| crystal | space group | case | method | density of states within about 0.2 eV of the Fermi level [states/eV per atom] |
|---|---|---|---|---|
| TaTiPtSe6 | Cm | at 1 GPa | vdW-DF-C09 | 0.538 |
| W6NiGa | Pm-3 | - | LAK | 0.516 |
| ZrTaSe4 | C2/m | - | r²SCAN+rVV10 | 0.363 |
| Ti3SiO | Cmcm | - | HISS | 0.227 |